GGA-PBEsol run on strontium calcium selenide (Sr2CaSe3) in Cmcm finished: E_mix (ref. CaSe and SrSe, both P63/mmc) = 10.06 meV atom⁻¹, mh* (harmonic average over directions) = 0.334 mₑ
HSE run on strontium calcium selenide (Sr5CaSe6) in P-62m finished: E_mix (ref. CaSe and SrSe, both P63/mmc) = 6.164 meV atom⁻¹
r²SCAN0 run on strontium calcium selenide (SrCa5Se6) in P-62m (remark: doubtful: it includes the strain energy of another functional's geometry) finished: E_mix (ref. CaSe and SrSe, both P63/mmc) = 6.685 meV atom⁻¹